Simulation summary

Formula; Case; Theory; Remark; Result
amorphous InGaZnO4 of low density (5.24 g/cm³); "O atom (neighbours Ga at 1.87 Å (which has 4 O), Zn at 2.04 Å (4 O), In at 2.25 Å (6 O), In at 2.25 Å (5 O); 3.89 Å from the defect) at an O vacancy holding one H (charge -1; as H on metal; the missing O was bonded to 2 In and 2 Zn; nearest metals Zn at 2.1 Å, In at 2.2 Å, In at 2.3 Å, Zn at 2.3 Å and Ga at 3.4 Å)"; DFT-r2SCAN; "such values missed their lab check; a learned potential made the glass; it may ionize in a larger cell; metals trap two of the electrons, and in HSE06 such forms are almost never as stable as charge +1"; "quadrupole coupling C_Q of ¹⁷O -1.51 MHz; field-gradient asymmetry η 0.67"
amorphous Ga2O3; "O atom (bonded to 3 Ga; 3.10 Å from the defect) at interstitial H (charge -1; as a hydroxyl; nearest metals Ga at 2.2 Å, Ga at 2.7 Å, Ga at 3.0 Å, Ga at 3.2 Å and Ga at 3.3 Å)"; LAK on r2SCAN geometries; "such values missed their lab check; a learned potential made the glass; metals trap two of the electrons, and in HSE06 such forms are almost never as stable as charge +1; includes a lasting rearrangement of the glass"; quadrupole coupling C_Q of ¹⁷O 5.90 MHz
amorphous In-Ga-Zn oxide (In:Ga:Zn = 1:1:4); "O atom (bonded to 3 Zn; 3.48 Å from the defect) at an O vacancy (charge 0; the missing O was bonded to 4 Zn; nearest metals Zn at 1.7 Å, Zn at 1.9 Å, Zn at 1.9 Å, Zn at 3.0 Å and In at 3.4 Å)"; DFT-r2SCAN; "such values missed their lab check; a learned potential made the glass"; "quadrupole coupling C_Q of ¹⁷O 2.49 MHz; field-gradient asymmetry η 0.82"
amorphous indium gallium zinc oxide with an atomic ratio of In:Ga:Zn = 1:3:2; "O atom (bonded to 1 In, 1 Ga and 1 Zn; 3.14 Å from the defect) at an O vacancy holding one H (charge +1; as H on metal; the missing O was bonded to 1 In and 2 Ga; nearest metals Ga at 1.9 Å, Ga at 1.9 Å, In at 2.7 Å, Zn at 3.4 Å and In at 3.5 Å)"; LAK on r2SCAN geometries; "such values missed their lab check; a learned potential made the glass"; quadrupole coupling C_Q of ¹⁷O 5.27 MHz
amorphous indium gallium zinc oxide with an atomic ratio of In:Ga:Zn = 1:1:2; "O atom (bonded to 3 In and 1 Zn; 3.98 Å from the defect) at interstitial H (charge +1; as a hydroxyl; nearest metals Zn at 2.5 Å, Zn at 2.6 Å, In at 2.8 Å, Zn at 2.8 Å and Zn at 2.9 Å)"; LAK on r2SCAN geometries; "such values missed their lab check; a learned potential made the glass"; quadrupole coupling C_Q of ¹⁷O -2.40 MHz
indium zinc oxide (amorphous, 1 In per 1 Zn); O atom (bonded to 2 In and 2 Zn at 1.99 to 2.16 Å), pristine, quenched model 4; DFT-r2SCAN; "such values missed their lab check; a learned potential made the glass"; "quadrupole coupling C_Q of ¹⁷O 3.48 MHz; field-gradient asymmetry η 0.25"
amorphous indium gallium zinc oxide with an atomic ratio of In:Ga:Zn = 5:1:6; "O atom (of a hydroxyl; neighbours Zn at 2.09 Å (which has 4 O), In at 2.32 Å (6 O), In at 2.39 Å (5 O); H at 0.968 Å; 0.97 Å from the defect) at interstitial H (charge +1; as a hydroxyl; nearest metals Zn at 2.6 Å, In at 2.7 Å, In at 2.7 Å, In at 2.9 Å and Zn at 2.9 Å)"; DFT-r2SCAN; "such values missed their lab check; a learned potential made the glass"; "quadrupole coupling C_Q of ¹⁷O -6.85 MHz; field-gradient asymmetry η 0.41"
amorphous indium gallium zinc oxide with an atomic ratio of In:Ga:Zn = 3:2:1; "O atom (bonded to 3 In; 3.49 Å from the defect) at an O vacancy (charge +2; the missing O was bonded to 2 In, 1 Ga and 1 Zn; nearest metals Zn at 2.5 Å, In at 2.8 Å, Ga at 2.8 Å, In at 3.3 Å and In at 3.5 Å)"; DFT-r2SCAN; "such values missed their lab check; a learned potential made the glass; includes a lasting rearrangement of the glass"; "quadrupole coupling C_Q of ¹⁷O 6.25 MHz; field-gradient asymmetry η 0.23"
amorphous indium gallium zinc oxide with an atomic ratio of In:Ga:Zn = 1:3:6; "O atom (bonded to 4 Zn; 3.81 Å from the defect) at interstitial H (charge -1; as a hydroxyl; nearest metals Zn at 2.4 Å, Zn at 2.5 Å, Zn at 2.6 Å, Ga at 2.6 Å and Zn at 3.0 Å)"; HSE06 on r2SCAN geometries; "such values missed their lab check; a learned potential made the glass; metals trap two of the electrons, and in HSE06 such forms are almost never as stable as charge +1; includes a lasting rearrangement of the glass"; quadrupole coupling C_Q of ¹⁷O 2.52 MHz
amorphous indium gallium zinc oxide with an atomic ratio of In:Ga:Zn = 4:1:1; "O atom (neighbours In at 2.06 Å (which has 4 O), Ga at 2.14 Å (5 O), In at 2.19 Å (5 O), Zn at 2.28 Å (5 O); 2.59 Å from the defect) at an O vacancy (charge +2; the missing O was bonded to 3 In and 1 Ga; nearest metals In at 2.2 Å, In at 2.4 Å, Ga at 2.6 Å, In at 2.8 Å and In at 3.8 Å)"; HSE06 on r2SCAN geometries; "such values missed their lab check; a learned potential made the glass; the sign means little, as η is near 1"; "quadrupole coupling C_Q of ¹⁷O 4.10 MHz; field-gradient asymmetry η 0.92"
amorphous indium gallium zinc oxide with an atomic ratio of In:Ga:Zn = 3:1:1; O atom (bonded to 3 In and 1 Ga at 1.98 to 2.18 Å), pristine, quenched model 4; LAK on r2SCAN geometries; "such values missed their lab check; a learned potential made the glass"; quadrupole coupling C_Q of ¹⁷O 1.68 MHz
amorphous indium gallium zinc oxide with an atomic ratio of In:Ga:Zn = 2:1:2; "O atom (bonded to 2 Ga and 1 Zn; to 1 In and 2 Ga without the defect; 3.18 Å from the defect) at an O vacancy holding one H (charge -1; as H on metal; the missing O was bonded to 2 In and 2 Zn; nearest metals In at 2.2 Å, In at 2.2 Å, Zn at 2.5 Å, Zn at 2.9 Å and Zn at 3.0 Å)"; DFT-r2SCAN; "such values missed their lab check; a learned potential made the glass; it may ionize in a larger cell; metals trap two of the electrons, and in HSE06 such forms are almost never as stable as charge +1; includes a lasting rearrangement of the glass"; "quadrupole coupling C_Q of ¹⁷O 4.30 MHz; field-gradient asymmetry η 0.30"
amorphous indium gallium zinc oxide with an atomic ratio of In:Ga:Zn = 2:1:1; "O atom (bonded to 3 In and 1 Ga; 3.05 Å from the defect) at an O vacancy holding one H (charge +1; as H on metal; the missing O was bonded to 1 In, 1 Ga and 1 Zn; nearest metals Ga at 1.8 Å, In at 2.3 Å, Zn at 2.6 Å, Ga at 3.3 Å and Zn at 3.5 Å)"; HSE06 on r2SCAN geometries; "such values missed their lab check; a learned potential made the glass"; quadrupole coupling C_Q of ¹⁷O 2.98 MHz
amorphous indium gallium zinc oxide with an atomic ratio of In:Ga:Zn = 3:1:2; "O atom (bonded to 2 In, 1 Ga and 1 Zn; 3.43 Å from the defect) at an O vacancy (charge 0; the missing O was bonded to 3 In; nearest metals In at 1.3 Å, In at 1.9 Å, In at 2.6 Å, In at 3.6 Å and Zn at 3.8 Å)"; LAK on r2SCAN geometries; "such values missed their lab check; a learned potential made the glass"; quadrupole coupling C_Q of ¹⁷O -3.73 MHz
amorphous In2O3 (a-In2O3); O atom (bonded to 3 In at 2.06 to 2.18 Å), pristine, quenched model 3; DFT-r2SCAN; "such values missed their lab check; a learned potential made the glass"; "quadrupole coupling C_Q of ¹⁷O 2.90 MHz; field-gradient asymmetry η 0.60"
gallium zinc oxide (amorphous, 1 Ga per 1 Zn); "O atom (bonded to 1 Ga and 3 Zn; 3.41 Å from the defect) at an O vacancy (charge +2; the missing O was bonded to 2 Ga and 1 Zn; nearest metals Ga at 1.9 Å, Ga at 2.0 Å, Zn at 2.2 Å, Zn at 3.1 Å and Ga at 3.2 Å)"; LAK on r2SCAN geometries; "such values missed their lab check; a learned potential made the glass"; quadrupole coupling C_Q of ¹⁷O 2.40 MHz